DFT results

Compound & Method & Remark & Result \\
\hline
a-Hf$_{0.7}$Zr$_{0.2}$Al$_{0.1}$O$_{x}$ & r2SCAN+rVV10 & a learned potential made the glass & mean Born effective charge of aluminum 3.00 e; mean Born effective charge of hafnium 4.98 e; mean Born effective charge of oxygen -2.47 e; mean Born effective charge of zirconium 5.10 e \\
amorphous tin gallium indium oxide (Ga/(Sn+Ga+In) = 0.34, In/(Sn+Ga+In) = 0.2) & r2SCAN+rVV10 & a learned potential made the glass & isochoric specific heat capacity from harmonic phonons at 500 K 0.471 J/(g K); isochoric specific heat capacity from harmonic phonons at 600 K 0.487 J/(g K) \\